{"compound": "gas-phase dissociation Sn(OtBu)2⁻ → Sn(OtBu) + OtBu⁻", "method": "ωB97M-V//ωB97X-D3(BJ)", "remark": "not checked against measurements", "energy change on dissociation at 0 K [eV]": 2.48}
{"compound": "CH2CH2OH* dissociation to CH2CHOH* + H* at the (110) surface of tungsten", "method": "RPBE//rev-vdW-DF2", "remark": "not checked against measurements", "reaction energy at infinite separation of the adsorbed species [eV]": -0.47}
{"compound": "aqueous ligand exchange [SnCl2(H2O)4]²⁺ + Cl⁻ → [SnCl3(H2O)3]⁺ + H2O", "method": "PBE0-D3(BJ)/SMD//B3LYP-D4 with no outer waters", "remark": "the same calculation in ωB97M-V/SMD missed its lab check; the method's mean absolute error on like measurements is 8.8 log units", "log10 K_assoc at T = 25 °C": 18.6}
{"compound": "aqueous conversion of [Hf(NH2O)(OH)(H2O)5]²⁺ (dodecahedral, singlet, ligand bound by 1 O on N and 1 amine N) to [Hf(NH2OH)(OH)2(H2O)5]²⁺ (dodecahedral, singlet, ligand bound by 1 O on N, protonated at amine N)", "system": "balanced by liquid water; ligand, in any protonation state: hydroxylamine", "method": "ωB97M-V/SMD//B3LYP-D4 with 12 explicit outer waters and a learned potential's vibrations", "remark": "not checked against measurements; unsure by about 10 kJ/mol", "change in standard Gibbs free energy at 25 °C [kJ/mol]": 16.0}